{"formula": "CH3CHCH3 adsorbed on N/Ti-terminated TiN(100)", "xc": "rev-vdW-DF2", "shortest C–Ti bond length between adsorbate and surface [Å]": 2.23, "carbon–carbon bond length in the adsorbate [Å]": 1.53}